Computed values

monoclinic ordered Mg₀.₃₇₅Cd₀.₆₂₅Se (Pm)
functional: r2SCAN
lattice constant a: 6.986 Å
lattice constant b: 8.589 Å
lattice constant c: 7.428 Å

tetragonal TiV₅Pd₂ (P4̄m2), point defect Ta_Ti, 1 in 4
functional: r2SCAN
lattice constant a: 4.818 Å
lattice constant c: 4.853 Å
mean distance from the doped site to its 14 nearest neighbours: 2.824 Å
change in volume per atom: 0.578 %

orthorhombic Ti₅Si (Cmmm)
functional: r2SCAN
lattice constant a: 3.908 Å
lattice constant b: 12.97 Å
lattice constant c: 3.814 Å

tetragonal strontium titanium trioxide, point defect Pb_Sr, 1 in 8
functional: r2SCAN
lattice constant a: 5.524 Å
lattice constant c: 7.834 Å
mean distance from the doped site to its 12 nearest neighbours: 2.787 Å
change in volume per atom: 0.295 %

fluorite-type nickel disilicide, point defect Rh_Ni, 1 in 8
functional: r2SCAN
lattice constant a: 5.416 Å
mean distance from the doped site to its 8 nearest neighbours: 2.394 Å
change in volume per atom: 1.492 %

orthorhombic Y₅Co₂Si (Fmmm)
functional: PBEsol
lattice constant a: 10.35 Å
lattice constant b: 10.36 Å
lattice constant c: 13.16 Å

tetragonal TaNi₆In (P4/mmm), point defect Mn_Ni (next to 2 In, 8 Ni and 2 Ta), 1 in 24
functional: r2SCAN
lattice constant a: 3.666 Å
lattice constant c: 7.379 Å
mean distance from the doped site to its 12 nearest neighbours: 2.622 Å
change in volume per atom: 1.078 %

orthorhombic Mg₂InBi (Pmmn)
functional: r2SCAN
lattice constant a: 5.367 Å
lattice constant b: 7.028 Å
lattice constant c: 5.325 Å
density: 6.158 g/cm³
mean distance to the nearest neighbour: 3.151 Å
shortest distance between two atoms: 3.134 Å

tetragonal Sc₅Co₄Ni (P4/mmm), point defect Fe_Co (site 1 of 2), 1 in 16
functional: r2SCAN
lattice constant a: 3.142 Å
lattice constant c: 15.76 Å
mean distance from the doped site to its 8 nearest neighbours: 2.743 Å
change in volume per atom: 0.398 %

W2S3Te, V substituting for W (next to 5 S and 1 Te) in a sheet, 1 in 12
functional: HSE06
lattice constant a: 3.255 Å
lattice constant b: 5.602 Å
height between the outermost atoms: 3.481 Å
mean distance from the doped site to its 6 nearest neighbours: 2.427 Å
change in area per atom: 0.583 %

Sc4Ga2O, (100) film, about 8 Å thick (on the ordered crystal's own axes)
functional: PBEsol
lattice constant a: 4.176 Å
lattice constant b: 14.45 Å
mean distance to the nearest neighbour: 2.382 Å
height between the outermost atoms: 6.532 Å

D03 triiron silicide, point defect Mo_Fe (next to 4 Fe and 4 Si), 8.33% Mo
functional: PBEsol
lattice constant a: 5.585 Å
mean distance from the doped site to its 8 nearest neighbours: 2.483 Å
change in volume per atom: 3.088 %

tetragonal MnPd₂Au (P4/mmm)
functional: PBEsol
lattice constant a: 3.935 Å
lattice constant c: 3.851 Å

antiperovskite Sr₃SnO (Pm3̄m), point defect Te_Sn, 1 in 8
functional: r2SCAN
lattice constant a: 5.142 Å
mean distance from the doped site to its 12 nearest neighbours: 3.715 Å
change in volume per atom: -0.329 %

hexagonal Sc₂Fe₃Si (P6₃/mmc)
functional: PBEsol
lattice constant a: 4.905 Å
lattice constant c: 7.791 Å
density: 5.842 g/cm³
mean distance to the nearest neighbour: 2.529 Å
shortest distance between two atoms: 2.378 Å
expt.: a = 4.962, c = 8.079 Å (Mg2Cu3Si type, X-ray diffraction)

Rh₅Al, (101)-oriented slab, about 11 Å thick ({331} on the underlying cubic axes)
functional: PBEsol
lattice constant a: 2.726 Å
lattice constant b: 11.18 Å
mean distance to the nearest neighbour: 2.554 Å
height between the outermost atoms: 9.568 Å

tetragonal copper(II) aluminate (I4₁/amd), point defect In_Cu, 1 in 4
functional: PBEsol
lattice constant a: 5.780 Å
lattice constant c: 8.132 Å
mean distance from the doped site to its 4 nearest neighbours: 2.018 Å
change in volume per atom: 2.842 %

Pd2ZnIn2, (100) film, about 10 Å thick (on the ordered crystal's own axes)
functional: PBEsol
lattice constant a: 3.724 Å
lattice constant b: 6.884 Å
mean distance to the nearest neighbour: 2.644 Å
height between the outermost atoms: 9.137 Å

YZr4Ru5 (P4/mmm)
functional: r2SCAN
lattice constant a: 3.279 Å
lattice constant c: 16.54 Å

ordered In₀.₅Ga₀.₅S₀.₇₅Se₀.₂₅, 2D slab
functional: r2SCAN
lattice constant a: 3.772 Å
lattice constant b: 6.549 Å
height between the outermost atoms: 5.013 Å

Rh4GaAl3 (P4/mmm)
functional: r2SCAN
lattice constant a: 4.218 Å
lattice constant c: 5.968 Å

inverse spinel dimagnesium titanate (Imma), point defect N_O (next to 3 Mg and 1 Ti), 1 in 16
functional: PBEsol
lattice constant a: 5.916 Å
lattice constant b: 5.996 Å
lattice constant c: 8.536 Å
mean distance from the doped site to its 4 nearest neighbours: 2.074 Å
change in volume per atom: 1.017 %

trigonal Nb₄Mo₅ (P3̄m1), point defect Ta_Nb (next to 8 Mo and 6 Nb), 1 in 16
functional: r2SCAN
lattice constant a: 4.530 Å
lattice constant c: 8.391 Å
mean distance from the doped site to its 14 nearest neighbours: 2.971 Å
change in volume per atom: -0.018 %

orthorhombic InGa₅P₃As₃ (Pmm2), point defect Ge_As (site 1 of 2), 1 in 6
functional: r2SCAN
lattice constant a: 3.981 Å
lattice constant b: 11.98 Å
lattice constant c: 5.628 Å
mean distance from the doped site to its 4 nearest neighbours: 2.424 Å
change in volume per atom: 0.155 %